| Formula | Symmetry | Functional | Result |
|---|---|---|---|
| sodium manganese telluride (Na2MnTe2) | No. 72 | r2SCAN+rVV10 | mean Bader charge (Na) 0.85 e; mean Bader charge (Mn) 0.82 e; mean Bader charge (Te) -1.26 e |
| SrMgInSn2 intermetallic | No. 119 | r2SCAN | field gradient Vzz (Sr) 2.58 ×10²¹ V/m²; field gradient's asymmetry (Sr) 0.00; quadrupole coupling size (Sr) 19.0 MHz; highest NQR line (Sr) 3.17 MHz; field gradient Vzz (Mg) -0.27 ×10²¹ V/m²; field gradient's asymmetry (Mg) 0.00 |
| calcium silver aluminum germanide (Ca3AgAl3Ge2) | No. 189 | r2SCAN | elastic constant (C11) 121 GPa; elastic constant (C12) 33.5 GPa; elastic constant (C13) 31.1 GPa; elastic constant (C33) 142 GPa; elastic constant (C44) 62.2 GPa |
| thallium aluminum tin fluoride (TlAlSn2F8) | No. 2 | r2SCAN | mean electron mass 1.30 m_e |
| Ni2InSn | Pmmn | r2SCAN | field gradient Vzz (Ni) -4.45 ×10²¹ V/m²; field gradient's asymmetry (Ni) 0.00; quadrupole coupling size (Ni) 17.4 MHz; highest NQR line (Ni) 8.72 MHz; field gradient Vzz (In) 9.15 ×10²¹ V/m²; field gradient's asymmetry (In) 0.02 |
| CaCuTi(PO4)3 | No. 161 | r2SCAN | energy above hull 48 meV/atom; cohesive energy 5.52 eV/atom; density 3.20 g/cm³ |
| calcium zinc gallium silicide (CaZn2GaSi) | No. 119 | r2SCAN | unscreened plasma energy of free electrons 5.62 eV; least unscreened plasma energy over polarisations 2.27 eV; lowest plasmon 13.79 eV; plasmonic quality −ε1/ε2 at 633 nm 0.11; sunlight absorbed by an opaque piece 39 %; daylight through a 10 nm film 19 % |
| CsCeVS4 | P21/m | r2SCAN+rVV10 | energy of formation -1.67 eV/atom |
| Ta5W5Mo2 intermetallic | No. 12 | r2SCAN | permittivity at 633 nm (ε1) -1.9; permittivity at 633 nm (ε2) 23 |
| copper antimonide (Cu11Sb3) | No. 38 | r2SCAN | absorption of a small sphere in water (400 to 700 nm) 14 μm²/μm³; absorption of a small sphere in water (700 to 1350 nm) 4.4 μm²/μm³ |
| Fe5Rh4Ir | P4/mmm | r2SCAN | electrons per atom (filled shells, Fe 3d) 6.4; band centre from the Fermi level (filled shells, Fe 3d) -4.05 eV; electrons per atom (filled shells, Rh 4d) 8.4; band centre from the Fermi level (filled shells, Rh 4d) -3.36 eV; electrons per atom (filled shells, Ir 5d) 8.1; band centre from the Fermi level (filled shells, Ir 5d) -3.53 eV |
| HfCr2CP | No. 63 | r2SCAN | quadrupole coupling size (Cr) 10.0 MHz; highest NQR line (Cr) 5.34 MHz; field gradient Vzz (C) -3.16 ×10²¹ V/m²; field gradient's asymmetry (C) 0.32; field gradient Vzz (P) 4.13 ×10²¹ V/m²; field gradient's asymmetry (P) 0.15 |